DFT results

| crystal | symmetry | theory | average Bader charge of Ti [e] | average Bader charge of Au [e] | average Bader charge of C [e] | average Bader charge of N [e] |
|---|---|---|---|---|---|---|
| Ti₄Au₂CN | No. 164 | DFT-r2SCAN | 1.57 | -1.17 | -2.04 | -1.92 |